Simulation summary

Q: What does r2SCAN+rVV10 give for the reaction W-O + H2O → W-OH + H-O of one molecule with one W-O bond in WO3 glass (unreacted host alone, at one 1.76 Å bond selected for a low saddle-point energy, between the attacked W (bonded to 5 O) and the leaving O (bonded to 2 W, bond angle 126°)) (remark: a learned potential made the glass; its cells are open ones, with large voids)?
A: The Bader charge on the attacked W atom is 2.94 e and the net atomic charge of the leaving O from Bader analysis is -1.01 e.

Q: What does rev-vdW-DF2 give for the band of the Mo-O stretch of O bonded to Mo (one mode per cell) at the reacting site before the step O-MoOCl3* + H2S → O-MoOCl2(SH)* + HCl (earlier: MoOCl4 binds at O-H and loses Cl as HCl) on low-cristobalite SiO2(101) (single-silanol coverage: 4.9 nm⁻²) (1.6 nm² per periodic cell) (remark: not checked against measurements)?
A: The integrated IR absorption intensity per cell, polarised along the surface normal is 9.5 km/mol.

Task: estimate the r2SCAN on HSE06 geometries result for Sr replacing Ga in α-gallium mononitride (charge +1, spin 1, about Cs symmetry, nucleus: N with 3 Ga at 1.96 to 1.99 Å and 1 Sr at 2.34 Å, with the most spin, mean of 2 alike).
Answer: ¹⁴N NQCC 3.02 MHz and ∫(ρ↑ − ρ↓) dV over the atom's Voronoi cell 0.690 electrons

Q: What does r2SCAN+rVV10 give for barium-doped Hf0.5Zr0.5O2 in the polar Pca2_1 phase, Ba on 3.12% of cation sites with compensating V_O on 1.56% of O sites (epitaxially strained to the (001) plane of the polar phase at +2% biaxial strain, in its own lowest-energy orientation, single Zr16Hf15BaO63 SQS) (remark: not checked against measurements)?
A: The relative energy with respect to the ferroelectric Pca2_1 film is -16.1 meV per formula unit.

Q: What does r²SCAN give for a Zn atom (bonded to 4 O; 3.06 Å from the defect) at interstitial H (charge -1; as a hydroxyl; nearest metals Zn at 2.5 Å, Zn at 2.6 Å, Zn at 2.7 Å, Zn at 2.8 Å and Zn at 2.9 Å) in a-GaZnO (Ga:Zn = 1:5) (remark: not checked against measurements; a learned potential made the glass; metals trap two of the electrons, and in HSE06 such forms are almost never as stable as charge +1; includes a lasting rearrangement of the glass; without the cell's charged background, about 0.2 eV higher per unit of positive charge; with the core hole its sign may differ)?
A: The initial-state Zn 1s core-level shift (CLS) from the mean Zn binding energy in the defect-free film is 0.09 eV and the initial-state Zn 1s core-level shift (CLS) from the same atom's binding energy in the pristine structure is 0.05 eV.

Q: What does harmonic transition-state theory on r2SCAN+rVV10//rev-vdW-DF2 give for the splitting of surface-bound CH3OH into surface-bound CH3O and one hydrogen adatom on ruthenium (0001) precovered with methylcyclopentadienyl at an areal density of 1.9 nm⁻² (slab cell with a surface area of 1.59 nm²) (remark: the same calculation in rev-vdW-DF2 missed its lab check on clean surfaces' barriers; any barrier to entering the layer is left out)?
A: The common logarithm of the reaction probability per surface collision from the gas phase at 300 °C, layer blocking not included is -1.6.

Task: estimate the rev-vdW-DF2 result for the TS for S hopping inward at the stepped Ir(211) face (1.4 sulfur atoms nm⁻², on the path linking the energetically preferred shallow (≤ 2.15 Å) and deeper (2.15–4.3 Å) subsurface positions) (remark: the saddle leads to a state with a displaced host atom).
Answer: S local-mode frequency, lower of two normal to the migration path, host frozen 425 cm^-1 and higher of the two S vibrational frequencies perpendicular to the path (host atoms fixed) 475 cm^-1

Q: What does PBEsol on HSE06 geometries give for W replacing Al in wurtzite aluminium nitride (charge +2, spin 1/2, about Cs symmetry, nucleus: W with 4 N at 1.90 to 1.96 Å, part of the defect and with the most spin) (remark: transition-metal guests' couplings missed their lab check; much of the isotropic part may be the PAW potential's error; the PAW potential made test molecules' isotropic parts too large; the orbital term is left out, and may be large; the isotropic part lacks core polarization)?
A: The ¹⁸³W isotropic hyperfine coupling constant is -86.9 MHz.

Q: What does DD-RSH-CAM give for Sr replacing Zr in ordered Hf0.5Zr0.5O2 in #65?
A: The highest thermodynamically stable charge state is 2 e and the lowest stable defect charge state is -2 e.

Q: What does r2SCAN+rVV10//rev-vdW-DF2 give for the formation of Mo(CH3NCH2)(N(CH3)2)3* and H* from Mo(N(CH3)2)4* on the (321) surface of Mo with Si preadsorbed at an areal density of 5.4 nm⁻² (slab cell with a surface area of 1.67 nm²) (remark: the same calculation in rev-vdW-DF2 missed its lab check on clean surfaces' barriers)?
A: The activation energy from the adsorbed reactant is 0.65 eV and the energy of the activated complex relative to the reactant in the gas phase is -0.79 eV.

Task: estimate the ωB97M-V/C-PCM//B3LYP-D4 result for the reaction SiH2(SiH3)-SiH3 + H2O (Si-Si cleavage, aqueous, Si cluster model) (2 additional explicit water molecules, pure water, direct pathway without an adduct) (remark: this method missed its lab check; the change with temperature is unreliable).
Answer: log10(k_Eyring/s⁻¹) per bond at 80 °C in pure water -12.4 and log10(k_Eyring/s⁻¹) per bond at 160 °C in pure water -9.2

Q: What does r2SCAN+rVV10 give for an F atom (bonded to C; F-C 1.34 Å; one of 2 alike) of intact adsorbed hexafluorobutadiene on uncovered (111) face of aluminum (adsorption density 0.91 nm⁻²) (remark: at best metastable, as a reacted form is lower)?
A: The z coordinate relative to the highest non-hydrogen atom of the slab without adsorbate is 3.6 Å.

Q: What does PBEsol on r2SCAN geometries give for Sn replacing N in N5Ta4 in #87 (most stable of the symmetry-inequivalent sites, chemical-potential limits from the pure elements or the onset of spontaneous vacancies, other compounds neglected) (remark: not checked against measurements)?
A: The dissolution energy of Sn from bulk Sn (Ta-rich) is 4.66 eV and the dissolution energy of Sn from bulk Sn (N-rich) is 6.93 eV.

Task: estimate the r2SCAN on HSE06 geometries result for Cl replacing O adjacent to Ga replacing Al in sapphire (aluminum(III) oxide) (charge 0, spin 1/2, about C1 symmetry, nucleus: O with 3 Al at 1.81 to 1.90 Å and 1 Ga at 2.03 Å, 2.03 Å from the atom with the most spin) (remark: this charge is never the stable one; the sign means little, as η is near 1).
Answer: eQV_zz/h at the ¹⁷O nucleus -1.40 MHz

Task: estimate the RPBE at r2SCAN's lattice result for N on O's site next to N on O's site in hexagonal La2O3 in P-3m1 (charge +4, at a 4-fold site of O, Ci but nearly C2h symmetry, local vibrational mode: the only one, mainly a stretch of N-N) (remark: its lab check passed, but had no case like this).
Answer: wave number within the harmonic approximation 2154 cm^-1

Task: estimate the DD-PBE0 on HSE06 geometries result for a substitutional Ga dopant adjacent to a substitutional Se dopant in diamond cubic elemental silicon (charge 0, spin 1/2, about C3v symmetry, nucleus: Si with 4 Si at 2.35 to 2.36 Å, 3.72 Å from the atom with the most spin, mean of 6 alike) (remark: probably depends on the cell's size; the isotropic part lacks core polarization).
Answer: Fermi-contact hyperfine coupling a for silicon-29 -14.9 MHz and anisotropic HF interaction constant b for ²⁹Si (defined by A∥ = a + 2b) -0.73 MHz

Q: What does r2SCAN-D4/SMD//B3LYP-D4 with 12 explicit outer waters give for [Zn(C6H5N3)(H2O)5]²⁺(aq) + C6H5N3(aq) ⇌ [Zn(C6H5N3)2(H2O)4]²⁺(aq) + H2O (ligand, in any protonation state: benzotriazole) (remark: the same calculation in ωB97M-V/SMD missed its lab check; the method's mean absolute error on like measurements is 2.9 log units; a structure keeps a stray imaginary mode)?
A: The log stability constant (log₁₀ K) at 25 °C is 3.2.

Task: estimate the r2SCAN ΔSCF on r2SCAN+rVV10 geometries result for a Br atom (bonded to Si, and to Hf of the surface) of intact adsorbed SiBr4 on HfO2 (amorphous, 6.7 surface OH per nm²) (adsorption density 0.84 nm⁻²) (remark: not checked against measurements; one small patch, and a learned potential made the glass; at best metastable, as a reacted form is lower).
Answer: Br 3d5/2 binding energy minus that of Br bonded to Si in gaseous SiBr4 -3.36 eV, initial-state contribution to the Br 3d5/2 core-level shift relative to Br bonded to Si in gas-phase SiBr4 -2.03 eV and final-state component ΔE_final of the Br 3d5/2 shift from Br bonded to Si in SiBr4 gas -1.33 eV

Q: What does r2SCAN+rVV10 give for Mo replacing Zn in ordered Mg0.5Zn0.5Se in #115 (chemically ordered alloy)?
A: The nearest-neighbor Mo-Se distance (charge state +2) is 2.45 Å, the Mo displacement from the ideal lattice site, charge state +2 is 0.01 Å, the nearest-neighbor Mo-Se distance (charge state +1) is 2.53 Å, the Mo displacement from the ideal lattice site, charge state +1 is 0.13 Å, the nearest-neighbor Mo-Se distance (charge state 0) is 2.61 Å and the Mo displacement from the ideal lattice site, charge state 0 is 0.03 Å.

Q: What does transition-state theory with Eckart tunneling on CCSD(T)//ωB97X-D3(BJ) give for the gas-phase protolysis CrO2Cl2 + HN(CH3)2 → CrO2(N(CH3)2)Cl + HCl (remark: the same calculation in ωB97M-V missed its lab check on rates; its basis overbinds saddles with such heavy atoms, so the barrier is probably too low)?
A: The log10 k at 100 °C (high-pressure limit, k in cm³ molecule⁻¹ s⁻¹) is -17.9, the log10 k at 200 °C (high-pressure limit, k in cm³ molecule⁻¹ s⁻¹) is -17.2, the log10 k at 300 °C (high-pressure limit, k in cm³ molecule⁻¹ s⁻¹) is -16.7 and the log10 k at 400 °C (high-pressure limit, k in cm³ molecule⁻¹ s⁻¹) is -16.3.

Q: What does r²SCAN give for Na diffusion via vacancies in HfC (hafnium(IV) carbide) in #225 (at a Hf lattice site with a paired Hf vacancy, rich limits bounded by the pure elements or by spontaneously forming vacancies, no competing compounds included) (remark: this method missed its lab check; a lower path may be missing; diffusion in real samples may be far faster)?
A: The activation energy of diffusion with equilibrium vacancies, Hf-rich is 11.08 eV and the activation energy of diffusion with equilibrium vacancies, C-rich is 9.64 eV.

Q: What does HSE06 give for diffusion of interstitial Br in quartz-type germanium(IV) oxide (path: the lowest for long-range travel along one line, charge -1) (remark: a rival form or path lies close; not checked against measurements)?
A: The ΔVm (> 0 if the migration barrier rises under compression) is 9.3 Å3, the slope of migration energy vs. tensile biaxial strain in the (001) plane is -41 meV/%, the smallest signed change in migration barrier per unit tensile strain over all orientations, uniaxial stress along [100] is -37 meV/% and the (∂Em/∂ε)_max over orientations, uniaxial stress along [100], tension positive is -1 meV/%.

Q: What does transition-state theory with Eckart tunneling on ωB97M-V//ωB97X-D3(BJ) give for the gas-phase conversion of SiHF3 to SiH2F2 via protonolysis by H2 with release of HF (remark: this method missed its lab check on rates)?
A: The log10 k at 100 °C (high-pressure limit, k in cm³ molecule⁻¹ s⁻¹) is -47.0, the log10 k at 200 °C (high-pressure limit, k in cm³ molecule⁻¹ s⁻¹) is -39.5, the log10 k at 300 °C (high-pressure limit, k in cm³ molecule⁻¹ s⁻¹) is -34.6 and the log10 k at 400 °C (high-pressure limit, k in cm³ molecule⁻¹ s⁻¹) is -31.1.

Task: estimate the rev-vdW-DF2 on r2SCAN+rVV10 geometries result for the reaction Nb-O + H2S → Nb-SH + H-O of one molecule with one Nb-O bond in Nb2O5 glass (attack on Nb bonded to 5 O, cleaving one typical 2.01 Å bond to O that bridges 2 Nb at 141°) (remark: barely checked against measurements; a learned potential made the glass; other bonds change too; probably about 0.2 eV too low, to judge by coupled cluster on molecules; the search is unsure in glasses with a metal; includes the molecule's move from another atom, where it may react more easily; the attacked bond doesn't fully break).
Answer: activation energy relative to the molecule's lowest-energy state next to the bond 1.03 eV